Calculated properties

| compound | space group | system | method | remark | result |
|---|---|---|---|---|---|
| a-HfO2 (6.7 F/nm²) | - | Hf atom (bonded to 3 N and 5 C, and to F of the surface) of intact adsorbed HfCp(NMe2)3, adsorbed at an areal density of 0.84/nm² | r²SCAN+rVV10 | one small patch, and a learned potential made the glass; the surface is metastable, as it has a lower form | d_min(Hf–N) 2.08 Å; distance from Hf to its farthest bonded N neighbor 2.26 Å; d_min(Hf–C) 2.51 Å; distance from Hf to its farthest bonded C neighbor 2.58 Å; Hf(adsorbate)-F(surface) bond distance 2.24 Å; height above the topmost non-hydrogen atom of the adsorbate-free surface 0.1 Å |
| heavily sulfur-doped InN (P63mc, 6.25% of the nitrogen replaced, 2.0×10²¹ dopant atoms/cm³) | - | neutral dopants in a periodic supercell, undoped r2SCAN lattice parameters, without SOC | HSE06 on r²SCAN geometries | this method missed its lab check | rigid-band optical mass m*_opt along c of the undoped crystal at matched electron density 0.496 m_e; m*_opt ⊥ c (undoped host, rigid bands, same n) 0.536 m_e |
| OH-terminated α-cristobalite SiO2(101) with 4.9 single Si-OH groups per nm² | - | band of the Si-O stretch of OH bonded to Si (mixed with the motion of the slab's own bonds; 3 modes per cell) at the reacting site after the step O-H* + HfI4 → O-HfI3* + HI, 1.6 nm² supercell | HSE06-D3(BJ) | the product may have lower forms | d_avg of the bonds involved in the stretching mode 1.617 Å |
| gaseous Nb(HCOO)(CH3)2Cl2 | - | - | ωB97X-D3(BJ) | - | dipole moment μ 3.07 D |
| SiH3CH3* dissociation to SiH2CH3* and H* on Mo/Si-terminated t-MoSi2(110) | - | - | optB88-vdW//rev-vdW-DF2 | not checked against measurements | surface reaction energy ΔE, each adsorbate in its own cell -0.03 eV |
| oxidative attack of ClO⁻ on the Si–Si bond of the Si(SiH3)2F–SiH3 cluster model of Si in water | - | 3 more waters included explicitly, 1 mol dm⁻³ etchant, oxidation proceeds stepwise | r²SCAN-D4/SMD//B3LYP-D4 | this method missed its lab check | reactant-complex free energy at 25 °C, referenced to the free reactants 33.0 kJ mol⁻¹; Gibbs free energy of the intermediate (adduct) relative to the separated reactants at 25 °C 4.4 kJ mol⁻¹; Gibbs energy of the second transition state relative to the separated reactants (Si-O forms, Si-Si breaks and O-Cl breaks, 25 °C) 5.5 kJ/mol; Gibbs free energy of the product complex relative to the separated reactants at 25 °C -469.7 kJ mol⁻¹ |
| hydroxylated w-ZnO(0001) with a bridging OH coverage of 5.6 nm⁻² | - | surface O atom (bonded to H and Zn, and to Zn of the adsorbate; donating an H bond to O; 0.6 Å above the adsorbate-free surface's top heavy atom) beside intact adsorbed ZnEt2, adsorbed at an areal density of 0.92/nm² | r²SCAN ΔSCF on r²SCAN+rVV10 geometries | its lab check passed, but had no case like this; the slab has an unscreened polarization field; at best metastable, as a reacted form is lower; a bond of the surface opens | final-state relaxation term in BE(O 1s) − BE(substrate O 1s) 0.88 eV |
| Ti solute at the Σ9 (114)[1-10] STGB in bcc W | - | substitutional (W replaced), solute loading 1.17 atoms per nm² | PBEsol + Landauer transport | the same calculation in r2SCAN missed its lab check on pure metals' clean boundaries; may not be converged | excess specific resistance relative to the clean boundary 0 fΩ m²; specific resistance 1.22 fΩ m²; mean electron reflectance 53.8 %; Landauer conductance per unit cross-sectional area 0.4403 ×10¹⁵ S/m² |
| Si (001) (2×1 phase, H-capped elsewhere) | - | band of the umbrella of SiH3 bonded to Si (one mode per cell) at the reacting site after the step Si2H6(g) → SiH3* + SiH3* (at the two atoms of one dimer (bare Si and bare C)), 2.4 nm² supercell | rev-vdW-DF2 | the product may have lower forms | ν̃_harm 831 cm^-1 |
| initially clean Ru(0001) with 1.3 F atoms added per nm² | - | recoil ejection of F from the surface, outward normal impulse on an outermost fluorine atom bound to the surface via 3 ruthenium neighbors, 0.76 nm² simulation cell at 0 K | r²SCAN molecular dynamics | this method missed its lab check on differences between elements' cohesive energies; the fragment may still share charge with the slab where its flight was stopped; from the kinematics of one elastic head-on hit from behind, so not a sputtering threshold | minimum incident He ion energy to reach the recoil threshold 7.33 eV; minimum incident Ne ion energy to reach the recoil threshold 4.22 eV; minimum incident Ar ion energy to reach the recoil threshold 4.82 eV; minimum incident Kr ion energy to reach the recoil threshold 6.99 eV; minimum incident Xe ion energy to reach the recoil threshold 9.54 eV; threshold incident electron energy Eth for knock-on ejection 35.3 keV |
| the gas-phase ligand exchange HfHI3 + AlH3 → HfH2I2 + AlH2I | - | - | ωB97X-D3(BJ) | - | length of the newly formed Hf–H bond in the first product 1.83 Å; MBO of the newly formed Hf–H bond in product 1 0.98; Hf Hirshfeld charge (first product) 0.55 e; distance between the newly bonded Al and I atoms in the second product 2.45 Å; Mayer's bond order for the new aluminum-iodine bond in the second-listed product 1.20; partial atomic charge of aluminum in the second product (Hirshfeld method) 0.46 e |
| ordered Hf0.5Zr0.5O2 | No. 7 | pair made of Ga substituting for Hf and La substituting for Hf, polar orthorhombic phase, Hf and Zr in alternate (001) planes, charge -1, spin 1/2, about C1 symmetry, nucleus: Hf with 7 O at 2.07 to 2.19 Å, 2.13 Å from the atom with the most spin | HSE06 | this charge is never the stable one | Voronoi atomic spin population ρ -0.008 electrons; p-orbital spin population in the atom's PAW sphere -0.001 electrons; d contribution to the site's PAW-sphere spin magnetisation -0.007 electrons |
| Ni atom dissolved interstitially in amorphous Zn2SiO4 | - | charge: +2, configurational average over supercells | PBEsol on r²SCAN geometries | not checked against measurements; a learned potential made the glass | energy barrier to migrate 10 Å from the most stable site 2.20 eV |
| reaction of Hf(CH3O)4 with N2H4 to form Hf(NH2NH)(CH3O)3 and CH3OH in the gas phase | - | - | r²SCAN-D4//ωB97X-D3(BJ) | the same calculation in ωB97M-V missed its lab check on activation energies; the saddle lies below the separated products | singlet TS enthalpy relative to isolated reactants (T = 298 K) -9.8 kJ mol⁻¹ |
| bare Ta(110) | - | ordered monolayer of the phosphonic acid C11H25O4P (R-PO(OH)2 → RPO3H* + ½ H2, R = 11-hydroxyundecyl) | BEEF-vdW on rev-vdW-DF2 geometries | not checked against measurements; a small difference, which magnifies errors | energy change per molecule added on taking the packing density from 3.72 to 4.35 per nm² (negative if energy is released) -5.2 eV; energy change per molecule added on taking the packing density from 4.35 to 5.21 per nm² (negative if energy is released) -0.6 eV |
| bare MgO(100) | - | B atom (in B2H6; bonded to 3 H, and to O and 2 Mg of the surface) of reacted B2H6 (rearranged), coverage 0.71 per nm² | r²SCAN on r²SCAN+rVV10 geometries | other products may be lower | net Bader charge of the boron atom in the ground state 1.96 e; Bader charge of B with the core hole (hole charge included) 0.51 e; increase in the adsorbate's Bader electron population with the core hole (an overestimate of the charge transfer) 0.49 |